First-principles data

| Formula | Symmetry | System | Functional | Remark | Result |
|---|---|---|---|---|---|
| WMoS₃Se | Imm2 | neutral W monovacancy, 24-atom cell, chemical potentials of the pure elements | rVV10 | - | formation energy 4.4 eV |
| ZrMoO5 | C2/c | H substituting for O (site 2 of 3), 1 in 20 | DFT (PBEsol) | - | net spin moment of the cell 1 μB |
| CoNi3 | Imm2 | (100) surface, 7.3 Å film | DFT (PBEsol) | - | net magnetic moment 1.0 μB per atom |
| CsI₂ | C2/m | - | r2SCAN+D3(BJ)-ATM+SOC | - | volume 56 Å³ per atom |
| MgBeSi₂As₃P | P1 | - | PET-OMAD-S (machine-learned potential) | - | volume 20 Å³ per atom |
| Pt₃Cu₂Al₁₀ | C2/m | neutral Al monovacancy (site 2 of 5), 45 atoms per supercell | BLYP | doubtful: the k-mesh, or the interpolation on it, may be too coarse | density of states within about 0.4 eV of the Fermi level 0.370 states/eV per atom |
| TiMo₇ | R-3m | neutral Ti monovacancy, Ti-rich case, periodic cell with 32 atoms | PET-OMat-S (machine-learned potential) | - | formation energy 3.6 eV |
| Ca2NH | R-3m | - | HISS | - | computed smallest direct gap 3.412 eV |
| yttrium bromide | R-3 | free-standing 2D crystal, layer count 2 | rVV10 | doubtful: the result may have an error that comes from the set-up or the analysis | mean electron effective mass 1.09 electron masses |
| InGa₂TeSe₂ | P1 | neutral In monovacancy (next to 1 Ga and 3 Se), 36-atom cell, chemical potentials of the pure elements | DFT-LDA | doubtful: it includes the strain energy of another functional's geometry | formation energy 2.6 eV |
| PdNiZn5 | P4/mmm | neutral Ni-on-Zn antisite (14-fold site), 28-atom cell, from the pure elements | HSE06 hybrid DFT | doubtful: it includes the strain energy of another functional's geometry | formation energy -0.4 eV |
| Ir₄Sb₃AsS₄ | R3 | - | HSE06 hybrid DFT | - | volume 18 Å³ per atom |